At the r²SCAN level, K2MgH3F (space group Immm) (-1% biaxial strain in the (001) plane) shows a cell volume per atom of 15.3 Å³ per atom.

According to HSE06, KLi<sub>2</sub>Sb (potassium lithium antimonide) (space group #160) has a theoretical band-gap energy of 0.95 eV.